Calculated properties

| Crystal | Space group | Functional | Calculated band gap [eV] |
|---|---|---|---|
| Mg2HgTe3 | Cc | HSE06 | 2.1 |
| ZrCuSi2 | P4/nmm | r2SCAN | 0.0 |
| Hf₂TiO₆ | Pbcn | HSE06 | 5.1 |
| YTiSi | P4/nmm | r²SCAN+rVV10 | 0.0 |